Simulation summary

r²SCAN run on CsTaP2O8 in C2/m finished: Cs 5p orbital occupancy per atom = 6.0, Cs 5p-band center vs. VBM (occupied states) = -5.17 eV, Ta 5d orbital occupancy per atom = 2.3, Ta 5d-band center vs. VBM (occupied states) = -4.83 eV, P 3p orbital occupancy per atom = 1.1, P 3p-band center vs. VBM (occupied states) = -4.98 eV
r²SCAN run on MnCr3As4 in P2/m finished: Cr 3d orbital occupancy per atom = 4.9, Cr 3d-band center vs. EF (occupied states) = -2.21 eV, Mn 3d orbital occupancy per atom = 5.5, Mn 3d-band center vs. EF (occupied states) = -3.48 eV, As 4s orbital occupancy per atom = 1.7, As 4s-band center vs. EF (occupied states) = -11.31 eV
r²SCAN run on Mg2Pd8Te in Immm finished: Pd 4d orbital occupancy per atom = 9.5, Pd 4d-band center vs. EF (occupied states) = -2.69 eV, Te 5s orbital occupancy per atom = 1.6, Te 5s-band center vs. EF (occupied states) = -12.97 eV, Te 5p orbital occupancy per atom = 3.9, Te 5p-band center vs. EF (occupied states) = -5.33 eV
r²SCAN run on AuPd5Sc6 in Cmmm finished: Sc 3d orbital occupancy per atom = 1.8, Sc 3d-band center vs. EF (occupied states) = -2.42 eV, Pd 4d orbital occupancy per atom = 9.3, Pd 4d-band center vs. EF (occupied states) = -3.65 eV, Au 5d orbital occupancy per atom = 9.6, Au 5d-band center vs. EF (occupied states) = -5.56 eV
r²SCAN run on CaCo4Ge6 in I-42m finished: Co 3d orbital occupancy per atom = 8.0, Co 3d-band center vs. EF (occupied states) = -2.17 eV, Ge 4s orbital occupancy per atom = 1.5, Ge 4s-band center vs. EF (occupied states) = -9.08 eV, Ge 4p orbital occupancy per atom = 2.8, Ge 4p-band center vs. EF (occupied states) = -3.92 eV
r2SCAN+rVV10 run on C7H6ClNO in P2_1/c finished: N 2p orbital occupancy per atom = 3.2, N 2p-band center vs. VBM (occupied states) = -4.36 eV, Cl 3p orbital occupancy per atom = 5.1, Cl 3p-band center vs. VBM (occupied states) = -3.22 eV
r²SCAN run on Cs2BO2(OH) in Pnma finished: O 2p orbital occupancy per atom = 5.1, O 2p-band center vs. VBM (occupied states) = -2.48 eV
r²SCAN run on Ru6HfSc5 in Immm finished: Sc 3d orbital occupancy per atom = 1.8, Sc 3d-band center vs. EF (occupied states) = -1.82 eV, Hf 5d orbital occupancy per atom = 2.9, Hf 5d-band center vs. EF (occupied states) = -2.33 eV, Ru 4d orbital occupancy per atom = 7.5, Ru 4d-band center vs. EF (occupied states) = -1.74 eV